Computed values

[r2SCAN meta-GGA] Y-Cu compound Y5Cu3 [P-1]: atomic volume = 25.0 Å³ per atom